Computed values

CoPtNi5 (space group R3m), (11-20) surface, 5.1 Å film
functional: GGA-PBEsol
γ_surf: 2.5 J/m2

RuCo2PtSi2 (space group P4mm)
functional: GGA-PBEsol
total magnetic moment per atom: 0.1 μB/atom